{"formula": "hexagonal CsMgCl3", "sg": "P63/mmc", "case": "neutral Cs vacancy, 30-atom cell, from the pure elements", "xc": "PBE", "formation energy [eV]": 5.4}
{"formula": "MoReSn2S8", "sg": "P3m1", "case": "neutral antisite S on the Sn sublattice (S_Sn) (site 2 of 2), supercell size: 36 atoms, reference: pure elements", "xc": "PET-OMAD-S (machine-learned potential)", "remark": "doubtful: it includes the strain energy of another functional's geometry", "formation energy [eV]": 1.8}
{"formula": "Au2S3I", "sg": "R-3m", "case": "neutral I vacancy (V_I), supercell size: 24 atoms, reference: pure elements", "xc": "PBEsol", "formation energy [eV]": 0.0}
{"formula": "Cd2SSe", "sg": "P3m1", "case": "neutral S vacancy (V_S), supercell size: 36 atoms, reference: pure elements", "xc": "PBEsol", "formation energy [eV]": 2.8}
{"formula": "cubic Mg2Ge", "case": "neutral antisite Ge on the Mg sublattice (Ge_Mg), Mg-rich limit, 24-atom supercell", "xc": "vdW-DF-C09", "formation energy [eV]": 2.0}
{"formula": "SnSiO4", "sg": "Cmmm", "case": "neutral O vacancy (V_O) (4-fold site), biaxially strained by +1.5% in the (010) plane (tetragonal {110}), cell of 24 atoms, relative to the elemental phases", "xc": "PBEsol", "formation energy [eV]": 3.8}
{"formula": "β-RuP4", "case": "neutral P vacancy (V_P) (site 2 of 6), P-rich limit, 30-atom supercell", "xc": "PBEsol", "formation energy [eV]": 3.3}
{"formula": "TaNb3Se8", "sg": "P3m1", "case": "neutral Se vacancy (V_Se) (site 2 of 8), supercell size: 36 atoms, reference: pure elements", "xc": "optB88-vdW", "remark": "doubtful: it includes the strain energy of another functional's geometry", "formation energy [eV]": 2.7}
{"formula": "ZrTiN2", "sg": "Cmmm", "case": "neutral Zr vacancy (V_Zr) (site 1 of 2), supercell size: 32 atoms, reference: pure elements", "xc": "LDA", "remark": "doubtful: it includes the strain energy of another functional's geometry", "formation energy [eV]": 4.0}
{"formula": "cuprite Cu2O", "case": "neutral O vacancy (V_O), O-rich limit, 24-atom supercell", "xc": "r²SCAN+D3(BJ)", "formation energy [eV]": 2.4}
{"formula": "PbSiGe2", "sg": "R3m", "case": "neutral interstitial H atom (H_i), supercell size: 28 atoms, reference: pure elements", "xc": "PET-MAD-S 1.6 (machine-learned potential)", "formation energy [eV]": 0.7}
{"formula": "TaWAl10", "sg": "P312", "case": "neutral Al vacancy (site 1 of 5), 36-atom cell, from the pure elements", "xc": "MS2", "remark": "doubtful: it includes the strain energy of another functional's geometry", "formation energy [eV]": 2.3}
{"formula": "Ge3N4", "sg": "I-43d", "case": "neutral F interstitial, 28-atom cell, N-rich", "xc": "PW91", "remark": "doubtful: it includes the strain energy of another functional's geometry", "formation energy [eV]": 1.5}
{"formula": "BeZn3O4", "sg": "I-42m", "case": "neutral Zn vacancy (V_Zn) (site 1 of 2), supercell size: 32 atoms, reference: pure elements", "xc": "PBE", "remark": "doubtful: it includes the strain energy of another functional's geometry", "formation energy [eV]": 5.0}
{"formula": "WMoB4", "sg": "R3m", "case": "neutral Mo vacancy (V_Mo), supercell size: 24 atoms, reference: pure elements", "xc": "LDA", "formation energy [eV]": 3.5}
{"formula": "InSb3Te6", "sg": "Cm", "case": "neutral Sb vacancy (site 3 of 3), 30-atom cell, from the pure elements", "xc": "PBE+D3", "formation energy [eV]": 1.7}
{"formula": "Cd8S7Se", "sg": "Cmmm", "case": "neutral S vacancy (V_S) (site 2 of 3), supercell size: 32 atoms, reference: pure elements", "xc": "LDA", "remark": "doubtful: it includes the strain energy of another functional's geometry", "formation energy [eV]": 2.1}
{"formula": "4H-ZnS", "sg": "P63mc", "case": "neutral Zn vacancy (V_Zn) (site 2 of 2), Zn-rich limit, 32-atom supercell", "xc": "r2SCAN", "remark": "doubtful: it includes the strain energy of another functional's geometry", "formation energy [eV]": 4.6}
{"formula": "tetragonal PbTiO3", "case": "neutral O vacancy (V_O) (next to 2 Ti), supercell size: 30 atoms, reference: pure elements", "xc": "PBEsol", "formation energy [eV]": 4.9}
{"formula": "Ba3SnS5", "sg": "I4/mcm", "case": "neutral S vacancy (V_S) (6-fold site), supercell size: 36 atoms, reference: pure elements", "xc": "PBEsol", "formation energy [eV]": 1.1}
{"formula": "La2Al3Si", "sg": "P-6m2", "case": "neutral Si vacancy, 24-atom cell, from the pure elements", "xc": "PBEsol", "formation energy [eV]": 2.4}
{"formula": "MoTe2", "case": "neutral Mo vacancy (V_Mo) in a sheet, Mo-rich limit, 36-atom supercell", "xc": "PET-OMat-S (machine-learned potential)", "formation energy [eV]": 3.1}
{"formula": "rock-salt ZrC", "sg": "Fm-3m", "case": "neutral Zr vacancy (V_Zr), C-rich limit, 32-atom supercell", "xc": "PET-MAD-S 1.6 (machine-learned potential)", "formation energy [eV]": 7.0}
{"formula": "GaAlP2", "sg": "P3m1", "case": "neutral antisite P on the Al sublattice (P_Al), supercell size: 36 atoms, reference: pure elements", "xc": "r2SCAN", "remark": "doubtful: it includes the strain energy of another functional's geometry", "formation energy [eV]": 3.5}